Relaxed structures from a DFT study of Sn on Si's site near the interface of SiO2 on Si0.75Ge0.25(001) strained to Si

They can include metastable forms and reference structures, such as a clean host or a free molecule. Learned potentials proposed many of the starting structures, and made any amorphous part.

A periodic cell (Ge20H6O69Si112Sn), relaxed in r2SCAN:
208
Lattice="10.8886 0 0 0 10.8886 0 0.5327 0.1803 30.2467" pbc="T T T"
O 2.816 8.201 0.147
O 8.333 2.711 0.245
Si 4.397 4.116 0.629
Si 1.656 7.106 0.584
Si 3.939 9.322 0.619
Si 1.275 1.291 0.706
Si 9.14 9.1 0.743
Si 7.254 1.566 0.751
Si 9.441 3.787 0.834
Si 7.45 7.379 0.755
Si 2.812 5.421 1.838
Si 5.582 8.21 1.937
Si 2.829 0.048 1.954
Si 5.684 2.772 2.039
Si 8.32 5.529 1.963
Si 0.097 8.205 1.959
Si 8.296 10.853 2.086
Si 0.055 2.627 2.175
Si 4.206 6.781 3.249
Si 4.218 1.409 3.312
Si 1.506 4.085 3.317
Si 1.475 9.562 3.327
Si 6.999 4.154 3.387
Si 9.703 6.809 3.369
Si 6.856 9.557 3.4
Si 9.621 1.284 3.505
Si 2.876 8.184 4.639
Si 2.883 2.768 4.7
Ge 5.538 5.453 4.732
Si 8.303 8.194 4.701
Ge 5.514 0.032 4.777
Si 8.318 2.762 4.765
Ge 0.144 5.421 4.757
Ge 0.133 10.829 4.827
Ge 1.528 1.402 6.138
Si 4.197 4.087 6.146
Ge 6.951 6.845 6.134
Ge 1.543 6.851 6.116
Si 4.162 9.509 6.127
Ge 6.938 1.419 6.163
Si 9.666 4.064 6.17
Si 9.62 9.486 6.177
Si 0.135 2.731 7.545
Si 5.558 2.767 7.537
Si 8.309 5.435 7.512
Si 2.878 5.466 7.522
Si 5.554 8.204 7.514
Si 11.012 8.165 7.521
Si 2.855 10.883 7.52
Si 8.306 10.897 7.529
Si 4.197 1.392 8.86
Si 9.649 1.375 8.909
Si 1.518 4.094 8.867
Si 6.956 4.089 8.894
Si 4.218 6.841 8.898
Si 9.658 6.799 8.869
Si 1.492 9.522 8.876
Si 6.932 9.546 8.875
Si 2.896 2.779 10.235
Si 8.303 8.171 10.206
Si 8.309 2.752 10.286
Ge 11.007 5.412 10.26
Ge 5.586 5.453 10.286
Si 2.864 8.207 10.265
Ge 5.548 10.921 10.252
Ge 11.01 10.863 10.285
Ge 1.542 1.422 11.626
Si 9.614 9.464 11.634
Ge 6.908 1.418 11.702
Si 4.224 4.089 11.687
Si 9.653 4.081 11.699
Ge 1.523 6.795 11.66
Ge 6.991 6.844 11.696
Si 4.194 9.575 11.66
Si 2.901 0.091 13.046
Si 11.035 2.726 13.026
Si 10.958 8.098 13.006
Si 5.567 8.239 13.005
Si 8.252 10.815 12.974
Si 5.555 2.81 13.146
Si 2.911 5.447 13.074
Si 8.347 5.449 13.113
Si 9.616 1.295 14.243
Si 1.447 9.54 14.179
Si 1.563 4.037 14.395
Si 4.261 6.899 14.394
Si 6.932 9.504 14.423
Si 4.22 1.434 14.534
Si 6.964 4.162 14.522
Si 9.67 6.799 14.534
Si 2.906 8.418 15.575
Si 10.917 10.746 15.552
Si 8.35 2.634 15.68
Ge 11.028 5.279 15.832
Ge 5.672 10.958 15.843
Si 3.014 2.947 15.924
Ge 5.739 5.751 15.9
Si 8.294 8.202 15.852
O 1.112 0.831 16.314
O 1.902 7.753 16.718
Si 10.038 3.495 17
Si 7.336 1.141 17.142
Si 4.178 4.551 17.102
Si 4.083 9.732 17.052
Si 9.492 9.734 17.112
O 2.302 2.619 17.427
Si 1.624 6.302 17.351
Si 0.822 1.936 17.462
Ge 6.965 7.149 17.55
O 8.431 10.907 17.621
O 2.99 5.531 17.743
H 3.152 10.654 17.76
O 4.943 3.846 18.346
H 9.59 3.869 18.351
O 10.133 9.022 18.417
O 6.772 1.925 18.457
Si 5.36 8.574 18.598
O 0.392 1.156 18.81
Si 6.247 3.302 19.122
O 7.436 4.39 19.153
O 9.557 6.062 19.225
Sn 11.018 7.391 19.166
Si 7.979 5.904 19.414
O 5.932 9.858 19.469
O 4.704 7.558 19.726
Si 10.936 1.225 20.388
O 5.778 3.028 20.625
O 9.337 1.154 20.704
O 0.625 2.64 20.893
O 7.696 6.273 20.984
O 11.227 8.101 20.974
Si 5.643 10.388 20.979
O 4.602 0.731 21.079
O 0.73 10.814 21.088
O 3.203 2.937 21.294
Si 4.554 7.65 21.346
Si 4.655 2.292 21.514
O 1.572 5.005 21.6
O 7.043 10.891 21.577
O 3.023 7.281 21.696
Si 8.601 0.253 21.848
Si 1.728 3.378 21.804
O 4.979 9.151 21.796
Si 10.982 9.474 21.765
O 9.378 9.726 21.921
O 5.465 6.601 22.156
Si 6.963 6.062 22.412
Si 2.297 6.111 22.544
O 6.95 4.503 22.871
O 5.162 2.492 23.04
O 0.757 9.304 23.237
O 8.719 1.015 23.264
O 1.415 2.909 23.314
O 3.424 5.264 23.345
O 7.609 6.93 23.62
O 1.328 6.747 23.654
Si 6.164 3.475 23.855
H 1.889 3.3 24.055
Si 0.608 8.061 24.257
O 9.954 7.686 24.43
Si 8.079 1.211 24.726
O 7.167 2.549 24.718
O 5.3 4.367 24.895
Si 3.885 5.134 24.877
Si 8.526 7.186 24.928
O 7.197 10.783 25.125
O 2.713 4.222 25.541
O 4.021 6.587 25.558
O 8.68 5.788 25.75
O 1.224 8.463 25.683
O 9.31 1.435 25.752
O 7.936 8.345 25.906
O 5.425 8.839 25.94
H 2.717 10.501 25.963
Si 6.877 9.552 26.139
O 0.744 2.694 26.398
Si 4.536 7.671 26.649
Si 2.094 9.387 26.686
Si 2.021 3.573 26.847
Si 10.142 2.234 26.876
O 9.339 3.604 27.228
Si 8.954 5.183 27.226
O 3.254 8.413 27.306
O 3.116 2.625 27.56
O 6.924 10.194 27.634
O 5.286 4.163 27.651
O 5.407 6.844 27.747
O 1.63 4.788 27.828
O 1.128 9.993 27.836
O 10.177 6.031 27.904
O 5.369 1.459 27.968
O 10.336 1.192 28.109
O 7.601 5.363 28.085
Si 4.563 2.831 28.244
Si 6.015 5.457 28.329
Si 6.157 0.243 28.708
Si 0.572 5.55 28.777
Si 11.009 10.782 28.821
O 9.902 9.744 29.407
O 1.37 6.76 29.496
O 5.11 10.204 29.527
H 7.7 7.328 29.567
O 7.228 0.945 29.689
O 4.404 3.129 29.832
O 10.908 4.484 29.85
H 2.322 2.388 29.933
O 5.743 5.384 29.934
O 0.901 0.362 30.154

A periodic cell (Ge20H6O69Si112Sn, charge -1, net moment 1 μB), relaxed in r2SCAN:
208
Lattice="10.8886 0 0 0 10.8886 0 0.5327 0.1803 30.2467" pbc="T T T"
O 2.824 8.196 0.138
O 8.344 2.703 0.243
Si 4.404 4.11 0.644
Si 1.667 7.105 0.6
Si 3.945 9.314 0.633
Si 1.282 1.297 0.732
Si 7.265 1.563 0.767
Si 7.459 7.373 0.772
Si 9.144 9.091 0.753
Si 9.445 3.777 0.853
Si 2.82 5.415 1.847
Si 5.585 8.203 1.945
Si 2.831 0.033 1.963
Si 5.69 2.764 2.05
Si 8.325 5.517 1.974
Si 0.099 8.197 1.967
Si 8.302 10.841 2.094
Si 0.059 2.624 2.193
Si 4.218 1.4 3.315
Si 1.517 4.076 3.326
Si 4.211 6.776 3.257
Si 1.48 9.545 3.339
Si 7.008 4.142 3.398
Si 9.706 6.801 3.376
Si 6.863 9.545 3.407
Si 9.621 1.276 3.516
Si 2.878 8.165 4.641
Si 2.887 2.754 4.698
Ge 5.537 5.438 4.736
Si 8.306 8.18 4.696
Si 8.316 2.749 4.769
Ge 0.141 5.403 4.76
Ge 0.13 10.812 4.832
Ge 5.508 10.9 4.778
Ge 1.533 1.388 6.143
Si 4.198 4.065 6.148
Ge 1.547 6.829 6.123
Ge 6.958 6.832 6.138
Si 4.158 9.485 6.132
Ge 6.936 1.401 6.165
Si 9.665 4.043 6.175
Si 9.615 9.464 6.178
Si 5.547 2.742 7.536
Si 11.015 2.708 7.544
Si 2.875 5.426 7.523
Si 8.307 5.408 7.51
Si 11.006 8.142 7.514
Si 5.543 8.178 7.512
Si 2.849 10.852 7.518
Si 8.294 10.867 7.524
Si 4.188 1.362 8.855
Si 9.635 1.352 8.895
Si 1.521 4.049 8.872
Si 6.954 4.06 8.884
Si 4.206 6.811 8.89
Si 9.658 6.776 8.859
Si 1.483 9.495 8.873
Si 6.922 9.515 8.873
Si 2.879 2.715 10.245
Ge 11.008 5.382 10.244
Si 8.302 8.143 10.187
Si 2.851 8.174 10.25
Ge 5.527 10.884 10.248
Si 8.3 2.721 10.271
Ge 5.567 5.41 10.27
Ge 10.983 10.832 10.275
Si 9.592 9.437 11.633
Ge 1.52 1.356 11.653
Ge 6.899 1.384 11.69
Si 4.213 4.033 11.673
Si 9.659 4.043 11.674
Ge 1.519 6.767 11.659
Ge 6.99 6.809 11.661
Si 4.167 9.534 11.655
Si 11.026 2.705 13.027
Si 2.908 5.391 13.049
Si 10.926 8.066 12.991
Si 5.571 8.205 12.96
Si 8.228 10.782 12.977
Si 5.529 2.749 13.134
Si 8.347 5.411 13.061
Si 2.842 10.866 13.081
Si 9.603 1.267 14.231
Si 4.298 6.84 14.323
Si 1.409 9.407 14.278
Si 1.534 4.04 14.4
Si 6.99 4.11 14.45
Si 6.881 9.482 14.419
Si 4.159 1.37 14.499
Si 9.647 6.763 14.499
Si 2.831 8.123 15.611
Si 10.884 10.722 15.561
Si 8.352 2.629 15.669
Ge 5.795 5.692 15.81
Si 8.27 8.174 15.817
Si 3.006 2.91 15.882
Ge 11.075 5.38 15.859
Ge 5.536 10.873 15.853
O 1.067 0.8 16.343
Si 10.06 3.54 16.985
Si 4.232 4.509 16.995
Si 7.213 1.159 17.09
Si 1.898 6.55 17.056
Si 3.948 9.547 17.059
Si 9.372 9.781 17.067
O 2.322 2.587 17.403
Si 0.823 1.95 17.457
O 3.075 5.532 17.542
Ge 6.937 7.12 17.514
O 8.3 10.923 17.562
H 3.01 10.452 17.779
H 9.584 3.841 18.345
O 4.946 3.885 18.318
O 6.706 1.918 18.447
O 1.453 7.284 18.439
O 9.926 9.204 18.495
Si 5.33 8.527 18.598
O 0.407 1.198 18.835
Si 6.216 3.306 19.106
O 7.445 4.358 19.171
O 9.558 6.048 19.215
Sn 10.677 7.624 19.31
Si 7.943 5.886 19.39
O 5.873 9.851 19.438
O 4.77 7.503 19.767
Si 10.927 1.282 20.399
O 5.737 3.055 20.614
O 9.325 1.19 20.698
O 0.592 2.699 20.919
Si 5.623 10.397 20.947
O 7.703 6.27 20.973
O 4.59 0.745 21.081
O 11.204 8.185 21.076
O 0.722 10.891 21.148
O 3.177 2.943 21.332
Si 4.579 7.652 21.37
Si 4.638 2.306 21.518
O 7.039 10.898 21.516
O 1.563 5.043 21.625
O 3.043 7.311 21.727
Si 8.572 0.313 21.844
Si 1.707 3.418 21.83
O 4.99 9.164 21.796
Si 10.982 9.575 21.866
O 9.377 9.804 22.001
O 5.488 6.618 22.207
Si 6.986 6.062 22.417
Si 2.303 6.145 22.559
O 6.967 4.503 22.88
O 5.17 2.506 23.039
O 8.639 1.105 23.244
O 1.381 2.952 23.339
O 0.777 9.379 23.318
O 3.415 5.283 23.361
O 7.665 6.929 23.606
O 1.338 6.799 23.664
Si 6.159 3.491 23.867
H 1.863 3.33 24.082
Si 0.628 8.098 24.302
O 9.972 7.727 24.451
Si 8.057 1.24 24.739
O 7.133 2.571 24.769
O 5.298 4.4 24.892
Si 3.877 5.153 24.893
Si 8.549 7.199 24.936
O 7.202 10.791 25.126
O 2.713 4.23 25.551
O 4.008 6.605 25.576
O 9.317 1.452 25.729
O 1.242 8.465 25.734
O 8.708 5.801 25.752
O 7.937 8.354 25.902
O 5.431 8.842 25.945
H 2.737 10.504 25.984
Si 6.881 9.561 26.147
O 0.755 2.688 26.401
Si 4.547 7.678 26.669
Si 2.116 9.401 26.727
Si 10.148 2.234 26.872
Si 2.029 3.57 26.861
O 9.35 3.607 27.216
Si 8.971 5.187 27.231
O 3.278 8.428 27.339
O 3.13 2.621 27.556
O 5.298 4.158 27.649
O 6.932 10.2 27.638
O 5.423 6.837 27.748
O 1.634 4.779 27.842
O 10.193 6.03 27.908
O 1.152 10.017 27.865
O 5.375 1.452 27.971
O 10.326 1.181 28.092
O 7.611 5.361 28.075
Si 4.574 2.827 28.252
Si 6.027 5.449 28.339
Si 6.164 0.242 28.725
Si 0.58 5.546 28.798
Si 11.007 10.791 28.841
O 9.91 9.74 29.41
O 1.384 6.755 29.503
O 5.118 10.196 29.534
H 7.705 7.318 29.583
O 7.236 0.949 29.693
O 4.412 3.129 29.834
O 10.905 4.478 29.857
O 5.756 5.372 29.937
H 2.336 2.389 29.956
O 0.882 0.395 30.166

A periodic cell (Ge20H6O69Si112Sn), relaxed in r2SCAN:
208
Lattice="10.8886 0 0 0 10.8886 0 0.5327 0.1803 30.2467" pbc="T T T"
O 2.828 8.205 0.15
O 8.342 2.719 0.251
Si 4.395 4.111 0.637
Si 1.67 7.112 0.595
Si 3.95 9.326 0.626
Si 1.278 1.284 0.703
Si 9.147 9.095 0.744
Si 7.264 1.573 0.759
Si 7.455 7.38 0.757
Si 9.451 3.787 0.852
Si 2.818 5.423 1.843
Si 5.589 8.211 1.939
Si 2.834 0.049 1.955
Si 5.686 2.769 2.042
Si 8.323 5.531 1.966
Si 0.104 8.207 1.961
Si 8.305 10.854 2.082
Si 0.065 2.621 2.18
Si 4.212 6.783 3.249
Si 4.221 1.409 3.313
Si 1.511 4.086 3.317
Si 1.478 9.564 3.329
Si 7.001 4.156 3.385
Si 9.708 6.812 3.367
Si 6.862 9.563 3.395
Si 9.626 1.282 3.506
Si 2.879 8.182 4.637
Si 2.888 2.771 4.697
Ge 5.542 5.456 4.729
Si 8.307 8.2 4.693
Ge 5.517 0.032 4.774
Si 8.32 2.764 4.761
Ge 0.148 5.423 4.751
Ge 0.135 10.829 4.828
Ge 1.528 1.409 6.131
Si 4.203 4.089 6.14
Ge 1.546 6.848 6.114
Ge 6.953 6.854 6.12
Si 4.162 9.511 6.12
Ge 6.939 1.421 6.157
Si 9.669 4.07 6.16
Si 9.619 9.487 6.174
Si 0.137 2.74 7.535
Si 5.56 2.77 7.531
Si 8.311 5.448 7.493
Si 2.881 5.459 7.519
Si 5.554 8.206 7.502
Si 11.015 8.166 7.513
Si 2.853 10.887 7.507
Si 8.303 10.899 7.524
Si 4.191 1.394 8.846
Si 9.649 1.384 8.89
Si 1.526 4.083 8.869
Si 6.963 4.104 8.872
Si 4.217 6.845 8.882
Si 9.659 6.804 8.856
Si 1.487 9.531 8.863
Si 6.924 9.548 8.867
Si 2.888 2.75 10.247
Ge 11.014 5.418 10.239
Si 2.862 8.216 10.242
Si 8.307 8.182 10.191
Ge 5.53 10.922 10.238
Si 8.317 2.77 10.258
Ge 5.586 5.456 10.262
Ge 11.007 10.879 10.27
Ge 6.892 1.447 11.648
Ge 1.515 6.818 11.634
Si 9.601 9.501 11.617
Ge 1.54 1.385 11.664
Si 4.225 4.088 11.658
Si 9.687 4.069 11.677
Ge 6.994 6.847 11.663
Si 4.171 9.581 11.653
Si 8.231 10.879 12.934
Si 11.055 2.727 13.05
Si 2.902 5.447 13.018
Si 8.369 5.446 13.046
Si 10.952 8.139 12.972
Si 5.57 8.251 12.957
Si 5.541 2.796 13.118
Si 2.862 10.911 13.113
Si 9.608 1.299 14.25
Si 4.254 6.899 14.302
Si 1.414 9.456 14.314
Si 1.591 4.068 14.398
Si 7.018 4.131 14.426
Si 9.685 6.809 14.447
Si 6.892 9.58 14.355
Si 4.19 1.434 14.524
Si 10.889 10.771 15.611
Si 8.379 2.679 15.702
Ge 5.769 5.714 15.702
Si 2.808 8.156 15.662
Si 8.347 8.311 15.679
Ge 11.144 5.452 15.794
Ge 5.589 10.941 15.859
Si 3.056 2.97 15.951
O 1.019 0.986 16.278
Si 10.086 3.684 16.964
Si 3.871 9.714 17.009
Si 7.289 1.178 17.141
Si 4.31 4.577 17.051
Si 1.898 6.566 17.137
Si 9.434 9.763 17.142
Ge 6.742 7.417 17.163
O 2.325 2.654 17.447
Si 0.808 2.054 17.478
O 3.136 5.587 17.578
H 2.911 10.675 17.609
O 8.356 10.924 17.616
O 5.168 4.06 18.34
H 9.628 4.185 18.283
O 6.792 1.978 18.475
O 1.285 7.134 18.502
Si 5.223 8.695 18.534
O 9.939 8.987 18.457
O 7.522 6.827 18.72
O 0.364 1.23 18.799
Si 6.34 3.353 19.188
O 7.636 4.321 19.419
Sn 10.431 7.283 19.392
O 5.88 9.932 19.398
O 4.748 7.586 19.643
Si 8.201 5.807 19.717
Si 10.939 1.28 20.386
O 5.75 3.035 20.639
O 9.342 1.228 20.711
O 0.634 2.697 20.884
Si 5.659 10.406 20.94
O 11.2 8.149 20.987
O 4.587 0.717 21.1
O 0.722 10.867 21.092
O 3.203 2.93 21.34
O 8.131 6.095 21.306
Si 4.671 7.625 21.266
Si 4.651 2.277 21.538
O 7.056 10.95 21.498
O 1.617 5.038 21.614
O 3.158 7.275 21.689
Si 8.597 0.317 21.836
Si 1.732 3.412 21.821
O 5.104 9.113 21.753
Si 10.974 9.522 21.771
O 5.663 6.543 21.939
O 9.369 9.789 21.925
Si 7.06 6.002 22.535
Si 2.375 6.145 22.529
O 6.949 4.46 23.004
O 5.175 2.446 23.063
O 8.671 1.073 23.259
O 1.378 2.951 23.323
O 3.495 5.296 23.345
O 0.734 9.353 23.254
O 1.404 6.812 23.621
O 7.528 6.931 23.772
Si 6.133 3.413 23.939
H 1.817 3.356 24.079
Si 0.617 8.079 24.239
O 9.968 7.638 24.39
Si 8.085 1.194 24.752
O 7.121 2.493 24.82
Si 3.875 5.131 24.896
O 5.239 4.284 24.965
Si 8.564 7.179 24.996
O 7.257 10.729 25.131
O 2.646 4.274 25.527
O 4.06 6.576 25.577
O 9.335 1.434 25.75
O 1.204 8.463 25.686
O 8.733 5.769 25.787
H 2.711 10.495 25.941
O 8.025 8.342 25.998
O 5.489 8.806 25.959
Si 6.932 9.53 26.177
O 0.749 2.694 26.418
Si 4.566 7.665 26.665
Si 2.099 9.383 26.676
Si 10.151 2.223 26.893
Si 2.023 3.584 26.85
O 9.345 3.585 27.267
Si 8.979 5.167 27.267
O 3.274 8.42 27.285
O 3.15 2.644 27.516
O 5.323 4.167 27.672
O 6.948 10.205 27.655
O 5.417 6.845 27.783
O 1.151 9.988 27.842
O 1.653 4.778 27.862
O 10.199 6.019 27.938
O 5.376 1.46 27.976
O 10.344 1.171 28.115
O 7.623 5.372 28.114
Si 4.578 2.839 28.243
Si 6.037 5.46 28.359
Si 6.167 0.251 28.72
Si 0.597 5.546 28.807
Si 11.022 10.763 28.826
O 9.915 9.722 29.403
O 1.391 6.767 29.504
O 5.121 10.207 29.534
H 7.704 7.339 29.567
O 7.236 0.958 29.695
O 4.39 3.139 29.828
H 2.315 2.369 29.913
O 10.937 4.484 29.882
O 5.761 5.379 29.96
O 0.902 0.345 30.165

A periodic cell (Ge20H6O69Si112Sn), relaxed in r2SCAN:
208
Lattice="10.8886 0 0 0 10.8886 0 0.5327 0.1803 30.2467" pbc="T T T"
O 2.837 8.201 0.141
O 8.358 2.708 0.238
Si 4.402 4.109 0.625
Si 1.674 7.109 0.576
Si 3.963 9.322 0.606
Si 1.28 1.305 0.711
Si 7.277 1.562 0.738
Si 7.461 7.378 0.745
Si 9.154 9.092 0.731
Si 9.458 3.791 0.826
Si 2.823 5.421 1.832
Si 2.842 0.048 1.934
Si 0.111 8.202 1.948
Si 5.597 8.209 1.93
Si 5.699 2.765 2.024
Si 8.329 5.528 1.95
Si 8.314 10.849 2.073
Si 0.075 2.646 2.177
Si 4.221 6.779 3.239
Si 4.229 1.406 3.296
Si 1.52 4.095 3.318
Si 1.49 9.561 3.312
Si 7.011 4.149 3.372
Si 9.714 6.807 3.355
Si 6.871 9.558 3.388
Si 9.638 1.285 3.49
Si 2.887 8.182 4.626
Si 2.896 2.764 4.686
Ge 5.55 5.448 4.72
Si 8.315 8.191 4.686
Ge 5.523 0.028 4.761
Si 8.329 2.759 4.751
Ge 0.151 5.423 4.75
Ge 0.147 10.827 4.812
Ge 1.539 1.401 6.126
Ge 6.946 1.414 6.144
Si 4.207 4.081 6.13
Ge 6.964 6.841 6.119
Ge 1.551 6.85 6.102
Si 4.174 9.505 6.114
Si 9.675 4.061 6.157
Si 9.632 9.483 6.159
Si 0.142 2.729 7.532
Si 5.563 2.757 7.519
Si 8.317 5.431 7.501
Si 2.886 5.46 7.502
Si 5.564 8.197 7.499
Si 11.019 8.159 7.504
Si 2.865 10.878 7.505
Si 8.311 10.891 7.508
Si 4.203 1.385 8.848
Si 9.653 1.366 8.886
Si 1.526 4.093 8.851
Si 6.958 4.079 8.871
Si 4.226 6.83 8.877
Si 9.666 6.8 8.857
Si 1.501 9.511 8.854
Si 6.941 9.54 8.86
Si 2.895 2.77 10.22
Ge 11.019 5.416 10.246
Si 2.876 8.197 10.243
Si 8.308 8.167 10.197
Ge 5.553 10.909 10.238
Si 8.308 2.741 10.259
Ge 5.585 5.435 10.263
Ge 11.011 10.846 10.254
Ge 1.533 1.402 11.592
Si 9.626 9.461 11.623
Si 4.2 9.558 11.645
Ge 6.91 1.409 11.685
Si 4.223 4.079 11.674
Si 9.652 4.074 11.658
Ge 1.539 6.801 11.651
Ge 6.985 6.827 11.666
Si 2.894 0.077 13.013
Si 11.019 2.708 12.976
Si 10.98 8.11 13.001
Si 5.566 8.208 12.99
Si 8.264 10.819 12.961
Si 5.545 2.789 13.132
Si 2.908 5.431 13.066
Si 8.354 5.444 13.07
Si 9.612 1.31 14.241
Si 1.451 9.567 14.195
Si 1.526 4.007 14.339
Si 4.25 6.893 14.398
Si 6.949 9.478 14.384
Si 4.198 1.401 14.51
Si 6.986 4.141 14.472
Si 9.713 6.752 14.488
Si 2.829 8.351 15.599
Si 10.905 10.781 15.564
Si 8.315 2.623 15.691
Ge 11.034 5.233 15.797
Si 8.414 8.231 15.778
Ge 5.636 10.881 15.791
Si 2.955 2.92 15.865
Ge 5.745 5.678 15.863
O 1.04 0.883 16.385
O 1.733 7.65 16.589
Si 9.969 3.548 17.018
Si 4.114 4.524 17.029
Si 4.05 9.677 17.047
Si 7.261 1.107 17.096
Si 9.511 9.771 17.142
O 2.247 2.69 17.395
Si 1.514 6.243 17.402
Ge 6.974 7.231 17.381
Si 0.774 1.999 17.531
O 3.003 5.578 17.582
O 8.366 10.898 17.584
H 3.269 10.726 17.75
O 4.762 3.742 18.305
H 9.507 4.125 18.312
O 6.667 1.873 18.422
O 10.153 9.114 18.438
Si 5.39 8.605 18.61
O 0.814 6.586 18.781
O 0.428 1.242 18.918
Si 6.042 3.194 19.086
O 7.168 4.381 19.102
Sn 1.142 8.602 19.243
Si 7.63 5.878 19.363
O 5.853 9.921 19.48
O 4.953 7.477 19.735
Si 10.877 1.343 20.476
O 5.634 2.959 20.607
O 9.262 1.226 20.69
O 7.84 6.145 20.935
O 0.499 2.786 20.968
Si 5.6 10.408 21.017
O 11.218 8.332 21.102
O 4.5 0.69 21.202
Si 4.676 7.602 21.341
O 0.652 11.006 21.302
O 3.1 2.911 21.411
Si 4.555 2.266 21.59
O 3.136 7.24 21.607
O 6.989 10.971 21.566
O 1.545 5.063 21.697
O 5.052 9.103 21.815
Si 8.534 0.372 21.874
Si 1.638 3.446 21.894
Si 10.922 9.627 21.96
O 5.611 6.554 22.127
O 9.31 9.87 22.099
Si 7.089 5.991 22.418
Si 2.343 6.181 22.539
O 7.025 4.441 22.88
O 5.152 2.52 23.077
O 8.602 1.231 23.238
O 3.465 5.329 23.349
O 1.303 2.977 23.4
O 0.661 9.48 23.458
O 7.767 6.886 23.569
O 1.49 6.947 23.653
Si 6.167 3.486 23.896
H 1.815 3.34 24.13
Si 0.665 8.139 24.351
O 10.068 7.579 24.529
Si 8.06 1.269 24.749
O 7.1 2.573 24.846
O 5.332 4.452 24.887
Si 3.897 5.182 24.884
Si 8.597 7.157 24.941
O 7.236 10.791 25.102
O 2.737 4.244 25.536
O 4.012 6.62 25.596
O 9.33 1.46 25.731
O 8.643 5.764 25.778
O 1.271 8.478 25.8
O 7.979 8.353 25.853
O 5.472 8.835 25.922
H 2.768 10.527 26.013
Si 6.921 9.556 26.113
O 0.774 2.701 26.4
Si 4.585 7.688 26.669
Si 2.053 3.581 26.843
Si 2.165 9.418 26.762
Si 10.171 2.233 26.868
O 9.367 3.593 27.243
Si 8.972 5.167 27.247
O 3.343 8.457 27.366
O 3.154 2.627 27.536
O 5.327 4.159 27.65
O 6.963 10.194 27.611
O 5.475 6.843 27.737
O 1.665 4.786 27.835
O 10.207 6.027 27.886
O 1.227 10.031 27.93
O 5.396 1.451 27.962
O 10.358 1.173 28.085
O 7.641 5.338 28.14
Si 4.594 2.827 28.235
Si 6.049 5.45 28.339
Si 6.192 0.235 28.693
Si 0.598 5.553 28.77
Si 11.027 10.79 28.846
O 9.922 9.728 29.392
O 1.391 6.768 29.484
O 5.151 10.191 29.515
H 7.707 7.335 29.556
O 7.263 0.941 29.67
O 4.414 3.125 29.821
O 10.926 4.493 29.845
H 2.323 2.364 29.9
O 5.742 5.388 29.936
O 0.834 0.4 30.214
